* PbSrS₂O₆ (Pm): LDA (remark: doubtful: it includes the strain energy of another functional's geometry) E_mix (ref. PbSO₃ and SrSO₃, both P21/m) 0.549 meV atom⁻¹